Simulation summary

When Cl on C's site next to P on Si's site in 4H-SiC [P63mc] (4H polytype, charge +1, spin 1/2, on the hexagonal site of C and the hexagonal site of Si, about Cs symmetry, nucleus: Cl with 3 Si at 2.20 to 2.46 Å, part of the defect, 2.46 Å from the atom with the most spin) is calculated with DFT-HSE06 (remark: the isotropic part lacks core polarization; in a test radical the isotropic part was over 25% off the all-electron value), the chlorine-35 hyperfine interaction principal value closest to zero is 66.3 MHz, the chlorine-35 hyperfine interaction principal value of second-largest magnitude is 66.9 MHz and the chlorine-35 hyperfine interaction principal value of greatest magnitude is 73.2 MHz. When a chlorine substitutional on oxygen (ClO) in cubic Y$_2$O$_3$ [Ia-3] (charge 0, spin 1/2, about C1 symmetry, nucleus: Cl with 4 Y at 2.53 to 2.75 Å and 1 O at 2.89 Å, part of the defect, 2.64 Å from the atom with the most spin) is calculated with DFT-HSE06 (remark: the isotropic part lacks core polarization; in a test radical the isotropic part was over 25% off the all-electron value), the chlorine-35 hyperfine interaction principal value closest to zero is 10.4 MHz, the chlorine-35 hyperfine interaction principal value of second-largest magnitude is 10.4 MHz and the chlorine-35 hyperfine interaction principal value of greatest magnitude is 12.1 MHz.